Calculated properties

Calculations on an isolated neutral Sc–Cs atom pair (lowest-lying state found, taken as positive with the positive pole at Cs) with scalar-relativistic r²SCAN yield a dipole moment μ at an interatomic distance of 0.6 Å of -5.05 D, a dipole moment μ at an interatomic distance of 0.7 Å of -3.02 D, a dipole moment μ at an interatomic distance of 0.8 Å of -1.26 D, a dipole moment μ at an interatomic distance of 0.9 Å of 0.13 D, a dipole moment μ at an interatomic distance of 1 Å of 1.96 D and a dipole moment μ at an interatomic distance of 1.1 Å of 1.64 D. Calculations on the gas-phase dissociation Bi(OMe)2⁻ → Bi(OMe)⁻ + OCH3 with ωB97M-V//ωB97X-D3(BJ) (remark: not checked against measurements) yield a reaction energy for dissociation at 0 K of 2.40 eV. With PBE0-D3(BJ)//ωB97X-D3(BJ), we obtain for the gas-phase dissociative electron attachment e⁻ + MoCpF2 → MoF2 + Cp⁻ (remark: not checked against measurements; a ground state's spin is unsure) a minimum energy thermochemically required for the reaction at 0 K of 1.80 eV. Calculations on the gas-phase dissociative electron attachment e⁻ + RuOI2 → RuOI⁻ + I with r²SCAN-D4//ωB97X-D3(BJ) (remark: not checked against measurements; a ground state's spin is unsure) yield a minimum energy thermochemically required for the reaction at 0 K of 0.10 eV. Calculations on the gas-phase protolysis MoO2Cl2 + (CH3)2NNH2 → MoO2(CH3N(CH3)NH)Cl + HCl with ωB97X-D3(BJ) yield a distance between the newly bonded Mo and N atoms in the first product of 2.01 Å, a MBO(Mo–N) for the new bond in the first product of 1.35, a first product's Hirshfeld charge on molybdenum of 0.84 e, a H-Cl bond length in the second product (bond formed by the reaction) of 1.28 Å and a Mayer bond order of the second product's new hydrogen–chlorine bond of 0.99. Calculations on polar orthorhombic (Pca21) HfO2 with Be on 3.12% of the cation sites and compensating vacancies on 1.56% of the O sites ((111) film at +2% biaxial strain, one quasi-random Hf31BeO63 cell, single domain, axis 1 the long one and 3 along the polarization as counted from fluorite) with LDA (remark: not checked against measurements) yield a piezoelectric constant e$_{33}$ of -1.71 C m⁻², a piezoelectric constant e$_{31}$ of -1.83 C m⁻², a piezoelectric constant e$_{32}$ of -1.52 C m⁻², a piezoelectric constant e$_{15}$ of -0.15 C m⁻² and a piezoelectric constant e$_{24}$ of 0.66 C m⁻². Calculations on *Mo(HCl)N → *MoN + *HCl on β-Mo$_2$N(001) (Mo/N-terminated) with harmonic transition-state theory on RPBE//rev-vdW-DF2 yield a log₁₀ of the forward rate constant k$_f$ (s⁻¹) at 200 °C of 8.2, a log₁₀ of the forward rate constant k$_f$ (s⁻¹) at 300 °C of 9.0, a log₁₀ of the forward rate constant k$_f$ (s⁻¹) at 400 °C of 9.5 and a log10 of the backward rate constant in site⁻¹ s⁻¹ at 300 °C and unit coverages of 11.8. Calculations on MoCl5 adsorbed on a full inhibitor layer of (dimethylamino)trimethylsilane (bound by SiMe3(NMe2) → SiC3H9* + C2H6N*; 1.3 per nm²) on clean TiSi$_2$(001) with the C54 structure (slab cell with a surface area of 1.57 nm²) with transition-state theory on rev-vdW-DF2//r²SCAN+rVV10 (remark: not checked against measurements; the slab has a lower form; with estimated vibrations) yield an activation energy of non-dissociative desorption at 400 °C (Arrhenius) of 6.34 eV, a log10 k$_{des}$ (k$_{des}$ in s⁻¹) for desorption of the intact molecule at 250 °C of -41.7, a log10 k$_{des}$ (k$_{des}$ in s⁻¹) for desorption of the intact molecule at 400 °C of -28.1 and a log10 k$_{des}$ (k$_{des}$ in s⁻¹) for desorption of the intact molecule at 550 °C of -19.5. With HSE06, we obtain for a Ge-on-Al substitution (Ge$_{\mathrm{Al}}$) in monoclinic ordered In$_{0.125}$Al$_{0.875}$N (Cm) (ordered alloy, 4b site with 4 N nearest neighbors at an average distance of 1.89 Å, chemical potentials set to those of the pure elements) (remark: a lower state may be missing; not checked against measurements) a midgap formation energy of 2.50 eV, a q minimizing the formation energy E$_f$(q) at E$_F$ = E$_g$/2 above the VBM of 1 e and a formation energy in the +1 charge state with the Fermi level at the valence band maximum of 0.23 eV. With RPBE, we obtain for Ir(111)/Ru(0001) (coherent interface, interfacial solute: F) (interfacial solute density of one atom per 0.77 nm², 1:1 surface cells in coincidence at 0°, ruthenium layer strained by 0.5% and 0.5%) (remark: not checked against measurements; an idealized interface, with no sites tried inside the Ru) a segregation energy at the most stable site, relative to a substitutional site in bulk Ir (negative = favorable segregation) of -0.30 eV. With harmonic transition-state theory on RPBE//rev-vdW-DF2, we obtain for the elementary step CO$_2$* → CO* + O* on CO-precovered Mo(110) (10.7 CO/nm²) (lateral cell area: 1.12 nm²) (remark: any barrier to entering the layer is left out; the saddle is mainly another motion than the bond's breaking) a log10 of the unblocked reaction probability per gas-surface encounter at 300 °C (no blocking by the layer) of -19.6. Calculations on a C atom (bonded to H, O and 2 C) of intact adsorbed AlMe2(OiPr) on a-SiO$_2$ (4.1 Si-CH$_3$/nm²) (coverage 0.69 × 10¹⁴ cm⁻²) with PBEsol ΔSCF on r²SCAN+rVV10 geometries (remark: not checked against measurements; one small patch, and a learned potential made the glass) yield an E$_B$(C 1s) − E$_B$(C 1s of C bonded to H, O and 2 C in gaseous AlMe2(OiPr)) of -0.27 eV.